DFT results

rev-vdW-DF2 gives the bond scission of adsorbed NH2NH that gives NHNH* and H* on ruthenium (10-11) (remark: not checked against measurements) a reaction energy for separately adsorbed reactants and products of -0.69 eV.
optB88-vdW//rev-vdW-DF2 gives the reaction AlF2* → AlF* + F* on Mo(111) (remark: this method puts whole depositions too far uphill) a reaction energy for separately adsorbed reactants and products of 0.41 eV.
RPBE//r2SCAN+rVV10 gives the reaction N-H* + CoCp2 → N-Co(C5H5)* + CpH (first ligand exchange) on β-Si3N4(0001) surface with 6.0 NH2/nm² and 6.0 NH/nm² (surface supercell of 1.50 nm²) (remark: not checked against measurements; its electronic state is in doubt) a ΔE_rxn from the separated reactants to the separated products of 1.66 eV, a reaction energy from separated reactants to separated products, best site found of 1.83 eV and an energy of desorption of the gaseous product of -0.87 eV.
r2SCAN+rVV10//rev-vdW-DF2 predicts that CH2* dissociation to CH* + H* on Si-terminated RhSi(011), a MnP-type structure indexed with b < a < c (remark: not checked against measurements) has a reaction energy for separately adsorbed reactants and products of 0.74 eV.
rev-vdW-DF2//r2SCAN+rVV10 predicts that the reaction O-H* + HfCp2Me2 → O-Hf(C5H5)2Me* + CH4 (HfCp2Me2 = bis(cyclopentadienyl)dimethylhafnium) on hydroxylated monoclinic ZrO2(-111), with 4.5 bridging OH per nm² (1.33 nm² cell) (remark: not checked against measurements) has an adsorbed-product state energy with respect to the isolated reactants of -2.42 eV, a ΔE_rxn (separated reactants → separated products) of -2.42 eV and an energy required to desorb the gaseous product of 0.00 eV.
RPBE//rev-vdW-DF2 gives Al(C2H5)F_ads → Al(C2H5)_ads + F_ads on aluminum-terminated Al3Ta(110) (remark: this method puts whole depositions too far uphill) a reaction energy for separately adsorbed reactants and products of 0.60 eV.
RPBE//r2SCAN+rVV10 gives the reaction Ru(chd)(CO)3 → Ru(chd)(CO)2* + CO* (Ru(chd)(CO)3 = tricarbonyl(1,3-cyclohexadiene)ruthenium) on bare Pt(111) (1.07 nm² cell) (remark: not checked against measurements; its electronic state is in doubt) an energy of the adsorbed products relative to the separated reactants, with surface annealing of -1.42 eV.
optB88-vdW//rev-vdW-DF2 predicts that the reaction cyclo[CH2CH2CH2CH2CH2]* → cyclo[CH2CH2CH2CH2CH]* + H* on N/Ti-terminated TiN(100) (remark: not checked against measurements) has a reaction energy for separately adsorbed reactants and products of 0.91 eV.
rev-vdW-DF2//r2SCAN+rVV10 predicts that the reaction O-H* + O-SiH2I* → (O)2SiH2* + HI (later ligand exchange; following O-H* + SiH2I2 → O-SiH2I* + HI; the grafted Si is bonded to one O of the surface) on hydroxylated (0001) surface of α-Al2O3 with a bridging OH density of 15.3 nm⁻² (surface supercell of 1.37 nm²) (remark: not checked against measurements; other bonds change too) has a reaction energy with products at infinite separation of 0.86 eV.
RPBE//rev-vdW-DF2 gives the surface dissociation step AlH2(CH3)* + * → AlH(CH3)* + H* on Al/Ni-terminated NiAl(110) (remark: this method puts whole depositions too far uphill) a reaction energy for separately adsorbed reactants and products of -0.24 eV.
rev-vdW-DF2 gives the reaction CH2NH2* → CH2* + NH2* on Mo/Si-terminated tetragonal MoSi2(110) (remark: not checked against measurements) a reaction energy for separately adsorbed reactants and products of -0.72 eV.
optB88-vdW//r2SCAN+rVV10 predicts that the reaction O-H* + HfCp(NMe2)3 → O-Hf(C5H5)(NMe2)2* + HNMe2 (HfCp(NMe2)3 = (cyclopentadienyl)tris(dimethylamido)hafnium) at a full inhibitor layer of 1,2,4-triazole (bound by triazole + OH* → C2H2N3* + H2O; 3.4 per nm²) on non-crystalline SiO2 with 4.1 surface OH groups per square nanometer (supercell area of 1.45 nm²) (remark: not checked against measurements; one patch of a glass that a learned potential made; the slab has a lower form) has a ΔE_rxn (separated reactants → separated products) of -0.19 eV.
r2SCAN+rVV10 predicts that the reaction O-H* + O-Mg(C5H5)* → (O)2Mg* + CpH (later ligand exchange; following O-H* + MgCp2 → O-Mg(C5H5)* + CpH; the grafted Mg is bonded to one O and one OH of the surface) on non-crystalline InGaZnO4 with 6.9 surface OH per nm² (surface supercell of 1.16 nm²) (remark: not checked against measurements; may be largely strain; one patch of a glass that a learned potential made) has a reaction energy with products at infinite separation of 1.19 eV, a reaction energy ΔE before by-product desorption, products adsorbed of 0.33 eV and an energy of desorption of the gaseous product of 0.86 eV.
HSE06-D3(BJ)//r2SCAN+rVV10 gives the reaction N-H* + Hf(NMe2)4 → N-Hf(NMe2)3* + HNMe2 (Hf(NMe2)4 = tetrakis(dimethylamido)hafnium) on AlN(0001) with 3/4 ML NH2 and 1/4 ML NH3 on the top-layer Al atoms (supercell area of 1.00 nm²) (remark: not checked against measurements; includes a surface proton's move; the gaseous product is hardly bound there; the polar slab has an unscreened field) an adsorbed-product state energy with respect to the isolated reactants of -0.10 eV.
rev-vdW-DF2 predicts that CH3NH_ads → CH3N_ads + H_ads on silicon-terminated TaSi2(10-12) (remark: not checked against measurements) has a reaction energy for separately adsorbed reactants and products of -0.22 eV.
HSE06-D3(BJ)//r2SCAN+rVV10 gives the reaction O-H* + Ru(dmpd)2 → O-Ru(dmpd)* + Hdmpd (Ru(dmpd)2 = bis(2,4-dimethylpentadienyl)ruthenium) on non-crystalline HfO2 with 6.7 surface OH groups per square nanometer (supercell area of 1.19 nm²) (remark: not checked against measurements; one patch of a glass that a learned potential made) an adsorbed-product state energy with respect to the isolated reactants of -0.42 eV, a ΔE_rxn (separated reactants → separated products) of 0.12 eV and an energy required to desorb the gaseous product of 0.55 eV.
optB88-vdW//r2SCAN+rVV10 gives the reaction O-H* + Ru(PhEt)(Et-chd) → O-Ru(PhEt)(Et-chd·H)* (Ru(PhEt)(Et-chd) = (1-ethyl-1,4-cyclohexadiene)(ethylbenzene)ruthenium) on Cu2O(100) surface bearing 5.6 bridging OH groups per nm², representing the native oxide of copper (supercell area of 1.43 nm²) (remark: not checked against measurements) an adsorbed-product state energy with respect to the isolated reactants of -0.50 eV.
RPBE//rev-vdW-DF2 predicts that the reaction Al(C2H5)Br* → AlBr* + C2H5* on Al-terminated γ-TiAl(110) (remark: this method puts whole depositions too far uphill) has a reaction energy for separately adsorbed reactants and products of 0.27 eV.
r2SCAN+rVV10//rev-vdW-DF2 gives CH2NH* → CHNH* + H* on the Si-terminated tetragonal WSi2(112) surface (remark: not checked against measurements) a reaction energy for separately adsorbed reactants and products of 0.21 eV.
rev-vdW-DF2 gives the bond scission of adsorbed NBN that gives BN* and N* on rhodium (211) (remark: not checked against measurements) a reaction energy for separately adsorbed reactants and products of -0.55 eV.
r2SCAN+rVV10//rev-vdW-DF2 predicts that isomerization of the cyclic adsorbate cyclo[CCHCHCHCH]* to ring-opened CHCHCHCCH* on Cu(111) (remark: not checked against measurements) has a reaction energy for separately adsorbed reactants and products of 0.66 eV.
rev-vdW-DF2 predicts that the elementary step C2H2* → 2CH* on the Co(0001) surface (remark: not checked against measurements) has a reaction energy for separately adsorbed reactants and products of 0.46 eV.
rev-vdW-DF2 predicts that the reaction Si2H6* → SiH3SiH2* + H* on Si-terminated CoSi2(111) precovered with 3.6 CO per nm² (A = 1.12 nm²) (remark: not checked against measurements) has a reaction energy for separately adsorbed reactants and products of -0.55 eV.
RPBE//rev-vdW-DF2 predicts that the reaction AlH(N(CH3)2)* → Al(N(CH3)2)* + H* on Al-terminated Al3Ti(110) (remark: this method puts whole depositions too far uphill) has a reaction energy for separately adsorbed reactants and products of 0.57 eV.
RPBE//r2SCAN+rVV10 predicts that the reaction MoO2Br2 → MoOBr2* + O* on bare C54 TiSi2(001) surface (supercell area of 1.57 nm²) (remark: not checked against measurements; other bonds change too; the slab has a lower form) has an adsorbed-product state energy with respect to the isolated reactants of -3.59 eV.
optB88-vdW//rev-vdW-DF2 predicts that the reaction AlH(N(CH3)2)2* → Al(N(CH3)2)2* + H* on Al-terminated RuAl(100) (remark: this method puts whole depositions too far uphill) has a reaction energy for separately adsorbed reactants and products of 0.93 eV.
r2SCAN+rVV10//rev-vdW-DF2 gives the reaction CH3N(C)CH2* + O* → CH3N(C)CH* + OH* on the Ni(111) surface (remark: not checked against measurements) a reaction energy for separately adsorbed reactants and products of 0.16 eV.
r2SCAN on r2SCAN+rVV10 geometries gives the reaction Si-N + NH3 → Si-NH2 + H-N of one molecule with one Si-N bond in amorphous Si4O5N2 (at one 1.84 Å bond picked for a low transition state and for a low product, with the attacked Si bonded to 3 O and 1 N, and the leaving N to 3 Si at angles of 110° and 142° to the bond) (remark: the same calculation in r2SCAN+rVV10 missed its lab check on reaction energies; a learned potential made the glass; the molecule falls apart with no barrier) a reaction energy relative to the gas-phase molecule and the pristine glass (negative = exothermic) of -1.66 eV.
ωB97M-V//r2SCAN+rVV10 gives the reaction BH3(g) + H* → BH2* + H2(g) (exchange with a surface group; the two bonds swap partners) at a surface Si atom on H-terminated Si(001)-(2×1) (surface supercell of 2.36 nm²) (remark: not checked against measurements; other bonds change too) a ΔE_rxn from the separated reactants to the separated products of 0.10 eV.
optB88-vdW//rev-vdW-DF2 predicts that the reaction WHCl4* + H* → WCl4* + H2* on the W(110) surface (remark: this method puts whole depositions too far uphill) has a reaction energy for separately adsorbed reactants and products of 0.73 eV.
r2SCAN+rVV10//rev-vdW-DF2 gives the reaction Ru(Me-amd)2(CO)2* + H* → Ru(Me-amd)(CO)2* + HMe-amd* on Ru/Si-terminated CsCl-type RuSi(110) (HMe-amd: N,N'-dimethylacetamidine, Me-amd: N,N'-dimethylacetamidinate) (remark: this method puts whole depositions too far uphill) a reaction energy for separately adsorbed reactants and products of -2.84 eV.
RPBE//rev-vdW-DF2 predicts that the surface dissociation step C2H5* + * → CH3CH* + H* on Al/Sc-terminated Al3Sc(111) (remark: not checked against measurements) has a reaction energy for separately adsorbed reactants and products of -0.22 eV.